DFT results

We ran vdW-DF3-opt2 on the (010) facet of TiV6Mo5 (space group Cmmm, No. 65) (12.9 Å thick film) (remark: doubtful: it includes the strain energy of another functional's geometry) and found that its surface formation energy is 2.89 J/m^2. When the (110) facet of MgSc2Ir (space group Fm-3m, No. 225) (7.0 Å thick film) is calculated with DFT (PBEsol), the surface formation energy is 1.34 J/m^2. We ran Stillinger-Weber (force field) on the (100) facet of Cd5S2Se3 (space group I-4m2, No. 119) (8.5 Å thick film) and found that its surface formation energy is 0.83 J/m^2. We ran DFT-LDA on the (110) facet of V3Cr5 (space group P4/mmm, No. 123) (4.0 Å thick film) (remark: doubtful: it includes the strain energy of another functional's geometry) and found that its surface formation energy is 3.58 J/m^2. When the (001) facet of MgLa2 (space group Cmcm, No. 63) (5.7 Å thick film) is calculated with DFT (PBEsol) (remark: doubtful: the cells may differ in a second way, such as a distortion that only some of them made, so their differences needn't come from the stated change), the surface formation energy is 0.80 J/m^2. When the (100) facet of Ga4AlN3P2 (space group C2, No. 5) (15.4 Å thick film) is calculated with PBEsol+D3 (remark: doubtful: it includes the strain energy of another functional's geometry), the surface formation energy is 2.24 J/m^2. When the (101) facet of VMo4Si3 (space group I4/mcm, No. 140) (6.4 Å thick film) is calculated with DFT (PBEsol), the surface formation energy is 2.70 J/m^2. We ran DFT (PBEsol) on the (110) facet of Hf3Zr2N4 (space group C2/m, No. 12) (6.0 Å thick film) and found that its surface formation energy is 2.86 J/m^2. We ran HISS on the (110) facet of RhIr2Te6 (space group C2/m, No. 12) (7.9 Å thick film) (remark: doubtful: it includes the strain energy of another functional's geometry) and found that its surface formation energy is 1.19 J/m^2. When the (110) facet of Ti4Ga5Sn (space group P4/m, No. 83) (9.0 Å thick film) is calculated with HSEsol (remark: doubtful: it includes the strain energy of another functional's geometry), the surface formation energy is 2.19 J/m^2. When the (100) facet of AgZn4 (space group C2/m, No. 12) (11.8 Å thick film) is calculated with MACE-MPA-0 (machine-learned potential), the surface formation energy is 0.67 J/m^2. We ran EAM (force field) on the (010) facet of NiCu5Al6 (space group Cmmm, No. 65) (6.2 Å thick film) and found that its surface formation energy is 1.23 J/m^2. When the (001) facet of TaW2 (space group C2/m, No. 12) (12.1 Å thick film) is calculated with EAM (force field), the surface formation energy is 2.67 J/m^2. We ran PET-OMAD-S (machine-learned potential) on the (10-10) facet of TlBr (space group P6_3/mmc, No. 194) (11.6 Å thick film) and found that its surface formation energy is 0.12 J/m^2. When the (001) facet of Ti4Mo (space group P2_1/m, No. 11) (8.0 Å thick film) is calculated with DFT (r2SCAN), the surface formation energy is 1.73 J/m^2. We ran r2SCAN+D3(BJ) on the (11-20) surface of LaAlWO6 (space group P312) (7.6 Å film) and found that its surface formation energy is 1.52 J/m^2. When the (110) facet of AgP3O8 (space group C2/m, No. 12) (8.2 Å thick film) is calculated with mBEEF (remark: doubtful: it includes the strain energy of another functional's geometry), the surface formation energy is 0.01 J/m^2. When the (11-20) facet of Li4SrBi2 (space group R-3m, No. 166) (4.8 Å thick film) is calculated with DFT (r2SCAN), the surface formation energy is 0.55 J/m^2. We ran DFT (r2SCAN) on the (100) facet of Rh6CoPt2 (space group C2/m, No. 12) (5.4 Å thick film) and found that its surface formation energy is 2.58 J/m^2. We ran DFT (r2SCAN) on the (110) facet of In6HgTe4 (space group P-1, No. 2) (8.1 Å thick film) and found that its surface formation energy is 0.12 J/m^2. We ran HSEsol+SOC on the (010) facet of VAu (space group P2_1/m, No. 11) (6.9 Å thick film) (remark: doubtful: it includes the strain energy of another functional's geometry) and found that its surface formation energy is 1.65 J/m^2. When the (100) facet of TiMnO4 (space group I-4m2, No. 119) (7.4 Å thick film) is calculated with vdW-DF-C09 (remark: doubtful: it includes the strain energy of another functional's geometry), the surface formation energy is 1.03 J/m^2. When the (110) facet of Sc3RhGa2 (space group P4/mmm, No. 123) (9.3 Å thick film) is calculated with optB88-vdW (remark: doubtful: it includes the strain energy of another functional's geometry), the surface formation energy is 1.44 J/m^2. When the (110) facet of Pt5Al (space group P4/mmm, No. 123) (9.8 Å thick film) is calculated with r2SCAN+SOC (remark: doubtful: it includes the strain energy of another functional's geometry), the surface formation energy is 1.94 J/m^2.